the gas-phase silylation reaction ReCl$_5$ + Si$_2$H$_6$ → Re(SiH$_3$)Cl$_4$ + SiH$_3$Cl was studied in r2SCAN-D4//ωB97X-D3(BJ) (ωB97X-V for some structures) (remark: not checked against measurements; a lower saddle may exist; part of the path wasn't followed, so the barrier may be higher; strong spin-orbit coupling is left out), where its transition-state enthalpy at 298 K relative to the separated reactants, triplet path equals 69.4 kJ/mol.
Within r2SCAN+rVV10, the reaction Zr-O + HBr → Zr-Br + H-O of one molecule with one Zr-O bond in ZrO$_2$ with an amorphous structure (one representative bond, d(Zr–O) = 2.05 Å, forming ∠Zr–O–Zr = 98° and 140°, attacked Zr bound to 7 O, leaving O to 3 Zr) (remark: a learned potential made the glass; other bonds change too; the molecule falls apart with no barrier; the attacked bond doesn't fully break; includes a lasting rearrangement of the glass) is found to have a ZPE-corrected minus uncorrected reaction energy (both measured from the free gas and the empty glass) of 0.18 eV.
Within ωB97X-D3(BJ), the gas-phase protolysis InF2I + HI → InFI2 + HF is found to have an In–F interatomic distance for the bond that reacts in the first reactant of 1.93 Å, a BO_Mayer(In–F) of the reacting bond in reactant 1 of 0.88, a Hirshfeld partial charge on the In atom of the first reactant of 0.76 e, a length of the hydrogen–iodine bond that reacts in the second reactant of 1.61 Å and a Mayer's bond order for the reacting hydrogen-iodine bond in the second-listed reactant of 0.99.
H$_3$PO$_4$-mediated Ge–O bond scission in the GeO$_2$ model cluster GeCl(OH)$_2$-OGeH$_3$ in water (plus 3 explicit H2O, etchant conc. 1 M, proceeding associatively) was studied in PBE0-D3(BJ)/SMD//B3LYP-D4 (remark: this method missed its lab check; the change with temperature is unreliable), where its log10(k$_{Eyring}$/s⁻¹) per bond at 80 °C with 1 mol/L etchant equals 7.4 and its log10(k$_{Eyring}$/s⁻¹) per bond at 160 °C with 1 mol/L etchant equals 6.3.
An ordered monolayer of the thiol C18H38S (R-SH → RS* + H*, R = octadecyl, H* on a surface anion) on adsorbate-free rutile-type GeO$_2$(110) (packing density 4.2 molecules/nm², 3 per supercell) was studied in rev-vdW-DF2 (remark: sensitive to the slab's thickness; not every molecule is bonded to the surface; protons moved, so the layer isn't quite the equation's product), where its number of gauche defects in the tails equals 1 per cell, its mean count of surface attachment bonds equals 0.67 per molecule and its average distance from the adsorbate's S to the surface Ge atoms it is bonded to equals 2.31 Å.
Within DD-PBE0 on HSE06 geometries, Au on Si's site next to Sn on Si's site in diamond cubic Si (Fd-3m) (charge 0, spin 1/2, about Cs symmetry, nucleus: Si with 4 Si at 2.35 to 2.37 Å, 2.36 Å from the atom with the most spin, mean of 2 alike) is found to have a N↑ − N↓ in the atom's Voronoi cell of 0.037 electrons.
A Zn atom (bonded to 3 O; to 4 O without the defect; 1.70 Å from the defect) at an O vacancy (charge 0; the missing O was bonded to 4 Zn; nearest metals Zn at 1.4 Å, Zn at 1.6 Å, Zn at 1.7 Å, Zn at 2.3 Å and Zn at 3.1 Å) in amorphous In-Zn oxide (In:Zn = 1:2) was studied in DFT (r2SCAN) (remark: not checked against measurements; a learned potential made the glass; with the core hole its sign may differ), where its initial-state zinc 1s core-electron binding energy minus its mean value in the film without defects equals 0.88 eV and its defect-induced initial-state shift in the Zn 1s binding energy of the same atom equals 0.80 eV.
cubic Ru (Fm$\bar{3}$m) ([111] compression with full transverse and shear relaxation) was studied in DFT (r2SCAN), where its lateral strain ε$_{lat}$ parallel to [1$\bar{1}$0] at 0.8% axial shortening equals 0.2 %, its lateral strain ε$_{lat}$ parallel to [1$\bar{1}$0] at 2% axial shortening equals 0.4 % and its lateral strain ε$_{lat}$ parallel to [1$\bar{1}$0] at 4% axial shortening equals 0.9 %.
A Ga atom (bonded to 4 O; 3.06 Å from the defect) at an O vacancy holding two H (charge +2; as one H on metal and a hydroxyl; the missing O was bonded to 1 Ga and 3 Zn; nearest metals Ga at 1.6 Å, Zn at 2.1 Å, Zn at 2.1 Å, Zn at 2.6 Å and In at 3.4 Å) in amorphous phase of In-Ga-Zn-O with 1:3:6 cation stoichiometry was studied in LAK on r2SCAN geometries (remark: such values missed their lab check; a learned potential made the glass), where its ⁷¹Ga quadrupole coupling C_Q (eQV_zz/h) equals -18.6 MHz.
An O atom (bonded to 2 In and 2 Zn at 1.92 to 2.15 Å) in amorphous phase of In-Ga-Zn-O with 2:3:1 cation stoichiometry (undefected host, quenched structure no. 8) was studied in HSE06 on r2SCAN geometries (remark: such values missed their lab check; a learned potential made the glass), where its ¹⁷O NMR quadrupolar coupling parameter C_Q equals -2.34 MHz.
hexagonal GaP (P6$_3$mc) (WZ, [0001] tension, other σ$_{ij}$ = 0) was studied in HSE06 on r2SCAN geometries (remark: on a coarse k-mesh that may miss the band edges), where its band-gap energy at the highest point of the r2SCAN stress–strain curve equals 0.87 eV.
Within r2SCAN ΔSCF on r2SCAN+rVV10 geometries, an F atom (in a molecule with no bond to the surface; bonded to I; F-I 1.83 Å) of intact adsorbed IF5 on α-cristobalite SiO$_2$(101) with 4.9 Q³ silanols/nm² (coverage = 0.61/nm2) (remark: its lab check passed, but had no case like this; less sure, as electrons probably drifted into a level that the hole pulls down) is found to have a binding energy E$_b$ of the fluorine 1s level with respect to the vacuum level of the surface without adsorbates (calibrated to one measured line) of 692.70 eV.